Computed values

InCu2SnBi (#12), in the InAu2SnBi lattice / GGA-PBEsol / electronic density of states near the Fermi level (within about 0.2 eV): 0.416 states/eV per atom